Calculations on a (0001) slab of MnIr2Al4 (thickness: approx. 13 Å, indexing: ordered cell) with LDA yield a calculated E_gap of 0.00 eV.
With N12, we obtain for substitutional Ag on the Ti site in MoSi2-type Ti2Pd in No. 139 (substitution level 1/18) a N(E) within ~0.4 eV of EF of 0.989 states/eV per atom.
With HISS+SOC, we obtain for a (11-20)-oriented YAuSi surface in No. 186 (d_slab = 4.3 Å) a calculated minimum direct band gap of 0.919 eV.
Calculations on Te substituting for Se in a sheet of Mg2SeI2 (1 in 9) with HISS yield an ionization potential of 7.09 eV.
Calculations on a nanosheet of CaThI6 in No. 12 (2-layer slab) with HSE06+D3(BJ) yield a conduction band minimum below the vacuum level of 3.46 eV.
With HSE12s, we obtain for Y2HfGa2 in P4/mbm a calculated E_gap of 0.00 eV.
With r2SCAN+SOC, we obtain for substitutional Sr on the Y site in LaYAgZn in No. 99 (substitution level 1/8) (remark: doubtful: it includes the strain energy of another functional's geometry) a substitutional energy of 0.57 eV.
With HSE06, we obtain for a (1 0 0)-oriented CsCuF3 surface in No. 140 (d_slab = 9.7 Å) (remark: doubtful) a N(E) within ~0.2 eV of EF of 0.174 states/eV per atom.
Calculations on a neutral Mg-site vacancy (14-fold site) in Mg8LaAg4 in No. 139 (52-site supercell) with PBEsol yield a N(E) within ~0.4 eV of EF of 0.525 states/eV per atom.
With LDA, we obtain for a neutral Ir-site vacancy (next to 6 Ir, 4 Sc and 4 Ti) in Sc3TiIr4 in No. 123 (32-atom simulation cell, with respect to the elemental phases) (remark: doubtful: it includes the strain energy of another functional's geometry) a formation energy E_f of 2.66 eV.
With PBEsol+DMFT, we obtain for CaRu2O6 in No. 162 a long-time d-shell moment in the paramagnet (maximum over sites) of 0.882 μB and a largest instantaneous d-shell moment m_inst of 1.897 μB.
With r²SCAN, we obtain for a (1 1 0)-oriented Ta4W4Mo3 surface in No. 12 (d_slab = 8.9 Å) a WF of 4.60 eV.
With r²SCAN, we obtain for VReMoO8 in No. 156 (remark: doubtful: it includes the strain energy of another functional's geometry) a ΔE_mix vs. P-3m1 VMo2O8 and P-3m1 VRe2O8 of -9.384 meV atom⁻¹.
Calculations on a neutral F-site vacancy in Sr2FeO3F in No. 107 (28-atom simulation cell, with respect to the elemental phases) with HSE06 yield a formation energy E_f of 6.03 eV.
With LDA, we obtain for a (0 1 0)-oriented Sr2N2Cl surface in No. 15 (d_slab = 8.1 Å) a conduction band minimum below the vacuum level of 1.32 eV.
Calculations on a (1 0 0)-oriented BaPdTe surface in No. 109 (d_slab = 9.2 Å) with r²SCAN yield a WF of 2.78 eV.
Calculations on ScNiSn in F-43m with vdW-DF-cx yield a calculated E_gap of 0.00 eV.
Calculations on ZrSnS2Se2 in No. 9 with AM05 yield a calculated occupied-unoccupied gap of 0.067 eV.
With r2SCAN+rVV10, we obtain for substitutional Cr on the Mo site (site 2 of 3) in TiMo3S2Se6 in No. 156 (substitution level 1/12) a N(E) within ~0.4 eV of EF of 0.127 states/eV per atom.
Calculations on Pt2CoPdNi12 in No. 42 with EAM (force field) yield a volume per atom of 11.4 Å3/atom.
Calculations on the (101) surface of Ca3Ag2Zn in P4/mmm (6.9 Å film) with HSE06 yield a WF of 3.08 eV.
With r²SCAN, we obtain for PtSiS in No. 29 an average electron effective mass of 0.27 m0.
With r2SCAN+D3(BJ), we obtain for a nanosheet of tin sesquioxide in No. 12 (2-layer slab) an ionization potential of 5.44 eV.
With DSH, we obtain for a neutral H interstitial defect in Ca3InN3 in No. 176 (28-site supercell) (remark: doubtful: the k-mesh, or the interpolation on it, may be too coarse) a total magnetic moment per cell of 0.500 μB.
With HSE06, we obtain for a neutral La-on-Ni antisite (site 2 of 3) in La2Ni4GeSi3 in P-4m2 (30-atom cell, from the pure elements) (remark: doubtful: it includes the strain energy of another functional's geometry) a formation energy E_f of 2.79 eV.
With HSE06, we obtain for a (11-20)-oriented PdNiF6 surface in No. 148 (d_slab = 4.9 Å) a calculated E_gap of 3.63 eV.
Calculations on Ta4Nb4Pb in No. 44 with OFR2 (remark: doubtful: the cells may differ in a second way, such as a distortion that only some of them made, so their differences needn't come from the stated change) yield a N(E) within ~0.4 eV of EF of 0.929 states/eV per atom.
Calculations on a neutral Al-site vacancy in a sheet of AlGeTe3 (40-site supercell) with r²SCAN yield a WF of 5.47 eV.
With PBEsol, we obtain for a neutral Pt-site vacancy (site 2 of 4) in Ti2Pt9In in No. 123 (24-atom simulation cell, with respect to the elemental phases) a formation energy E_f of 2.22 eV.
Calculations on a neutral Zn-site vacancy in Gd2ZnO4 in No. 12 (28-site supercell) with PBEsol yield an average outward relaxation of the first-neighbor shell around the defect of 0.205 Å and a largest host-atom relaxation distance of 0.240 Å.
Calculations on Ca substituting for Nb (3-fold site) in Ba5Nb4O15 in P-3m1 (1 in 4) with WC yield a calculated occupied-unoccupied gap of 0.642 eV.
With HSE06, we obtain for a (1 0 0)-oriented K2CaBr4 surface in No. 12 (d_slab = 18.3 Å) a conduction band minimum below the vacuum level of 1.48 eV.